First-principles data

Ca2FeAl2Si4BO16 in P-1
functional: r²SCAN+U
opposite-spin valence band edge below the VBM: 0.00 eV
fully spin-polarised energy range at the bottom of the conduction band: 3.11 eV

NaTl2NpCl6 in C2/m
functional: r²SCAN+U
opposite-spin valence band edge below the VBM: 1.93 eV
fully spin-polarised energy range at the bottom of the conduction band: 0.03 eV

RbZnNpTe3 in Cmcm
functional: r²SCAN+rVV10
opposite-spin valence band edge below the VBM: 1.05 eV
fully spin-polarised energy range at the bottom of the conduction band: 0.27 eV

Na3Y2USe6 in C2/m
functional: r²SCAN+rVV10
opposite-spin valence band edge below the VBM: 2.07 eV
fully spin-polarised energy range at the bottom of the conduction band: 0.18 eV

Cs3CeF6 in Fm-3m
functional: r²SCAN+U
opposite-spin valence band edge below the VBM: 4.55 eV
fully spin-polarised energy range at the bottom of the conduction band: 0.02 eV

NaAgNpCl6 in P-31c
functional: r²SCAN+U
opposite-spin valence band edge below the VBM: 0.01 eV
fully spin-polarised energy range at the bottom of the conduction band: 0.73 eV

Cs4AmO4 in C2/m
functional: r²SCAN
opposite-spin valence band edge below the VBM: 1.84 eV
fully spin-polarised energy range at the bottom of the conduction band: 0.45 eV

TlUF5 in P21/c
functional: r²SCAN+U
opposite-spin valence band edge below the VBM: 2.16 eV
fully spin-polarised energy range at the bottom of the conduction band: 0.93 eV

CsKIrF6 in P312
functional: r²SCAN
opposite-spin valence band edge below the VBM: 0.29 eV
fully spin-polarised energy range at the bottom of the conduction band: 2.73 eV

Ag6CuF8 in C2/m
functional: r²SCAN+U
opposite-spin valence band edge below the VBM: 0.00 eV
fully spin-polarised energy range at the bottom of the conduction band: 0.02 eV

Tl2UBr2Cl4 in C2/m
functional: r²SCAN+U
opposite-spin valence band edge below the VBM: 0.96 eV
fully spin-polarised energy range at the bottom of the conduction band: 0.95 eV

RbAgRuCl6 in C2
functional: r²SCAN+rVV10
opposite-spin valence band edge below the VBM: 0.32 eV
fully spin-polarised energy range at the bottom of the conduction band: 1.42 eV

ZnMnCr2F8 in C2/m
functional: r²SCAN+U
opposite-spin valence band edge below the VBM: 1.90 eV
fully spin-polarised energy range at the bottom of the conduction band: 0.02 eV

RhGeF6 in P-1
functional: r²SCAN
opposite-spin valence band edge below the VBM: 0.12 eV
fully spin-polarised energy range at the bottom of the conduction band: 0.54 eV

USnTe4 in Cmc21
functional: r²SCAN+rVV10
opposite-spin valence band edge below the VBM: 0.03 eV
fully spin-polarised energy range at the bottom of the conduction band: 0.64 eV

RbCr2PaO8 in C2/m
functional: r²SCAN
opposite-spin valence band edge below the VBM: 2.31 eV
fully spin-polarised energy range at the bottom of the conduction band: 0.63 eV